Simulation summary

Task: estimate the r2SCAN+rVV10 result for platinum(111) on a niobium-tin(111) substrate.
Answer: work of separation per unit area 4.91 J m-2, shortest interatomic distance across the interface 2.57 angstrom and work function difference (Pt minus Nb₃Sn) 2.07 eV

Task: estimate the r2SCAN+rVV10 result for magnesium heptaboride (010) on a copper indium sulfide (101) substrate.
Answer: work of separation per unit area 2.10 J m-2, shortest interatomic distance across the interface 1.93 angstrom and interfacial dipole shift -1.67 eV